{"formula": "monoclinic Ga5InPAs5", "sg": "#6", "case": "Al incorporated on the Ga sublattice (site 4 of 5), site fraction 1/10", "xc": "optB88-vdW", "remark": "doubtful: it includes the strain energy of another functional's geometry", "energy of substitution [eV]": -0.6}
{"formula": "orthorhombic TaBaNO2", "sg": "#74", "xc": "PBEsol", "volume per atom [Å3/atom]": 14}
{"formula": "double perovskite Sr2AlTaO6", "sg": "Fm-3m", "case": "Zn substituting for Ta, 1 in 4", "xc": "r²SCAN", "remark": "doubtful: it includes the strain energy of another functional's geometry", "energy of substitution [eV]": 11.8}
{"formula": "tetragonal Fe2SrP4", "sg": "#139", "case": "neutral P antisite on the Fe site, supercell size: 28 atoms", "xc": "PBEsol", "mean density of states in a window of roughly ±0.4 eV centred on E_F [states/eV per atom]": 0.494}
{"formula": "HgZn2Te3", "sg": "I-4m2", "case": "(100) surface, 6.6 Å film", "xc": "PBEsol", "theoretical direct band gap [eV]": 1.267}
{"formula": "VNi2Zn", "sg": "P4/mmm", "xc": "r²SCAN", "mean density of states in a window of roughly ±0.4 eV centred on E_F [states/eV per atom]": 0.674}
{"formula": "monoclinic Ni3Ag3TeO8", "sg": "#12", "case": "neutral vacant Ag site (site 2 of 2), supercell size: 30 atoms", "xc": "r²SCAN", "remark": "doubtful: the average over energy may be far from the value at the Fermi level itself, and can even change the other way", "spin polarization P close to the Fermi level [%]": 88.70}
{"formula": "BaIrRhB2", "sg": "I-4m2", "xc": "SevenNet-l3i5 (machine-learned potential)", "lowest zone-center optical phonon frequency (negative if imaginary) [cm⁻¹]": 44.56}